## AlCl3 adsorbed on Rh(100)
detailed balance with unit sticking on RPBE//rev-vdW-DF2 results
remark: the same calculation in rev-vdW-DF2 missed its lab check on binding energies
log10 of the thermal desorption rate constant k_des in s⁻¹ at 200 °C: 4.4
log10 of the thermal desorption rate constant k_des in s⁻¹ at 300 °C: 6.5
log10 of the thermal desorption rate constant k_des in s⁻¹ at 400 °C: 7.9

## monoclinic ZrO2, niobium substitutional on zirconium next to a fluorine interstitial, charge -2, spin 1, about C1 symmetry, nucleus: Zr with 7 O at 2.03 to 2.30 Å, 3.39 Å from the atom with the most spin
r2SCAN on HSE06 geometries results
remark: not checked against measurements; the sign means little, as η is near 1
⁹¹Zr quadrupole coupling constant C_Q: 33.5 MHz

## GaF3 in the amorphous phase, reaction Ga* + PMe3(g) → Ga(PMe3)* at a top Ga atom (originally bonded to 5 F), 1.39 nm² slab cell
RPBE//r2SCAN+rVV10 results
remark: not checked against measurements; a state may be metastable; one site of one small amorphous model
ligand uptake energy (negative = exothermic): -1.05 eV

## clean (110) facet of RuO2, ordered monolayer of the carboxylic acid C9H18O2 (R-COOH → RCOO* + H*, R = octyl, H* on a surface anion), packing density 3.4 molecules/nm², 2 per supercell
BEEF-vdW on rev-vdW-DF2 geometries results
remark: this kind of calculation missed its lab check; r2SCAN+rVV10's magnetism here may be an artefact; such changes were mostly too negative; without spin, though the layer may be magnetic
ΔΦ: -0.73 eV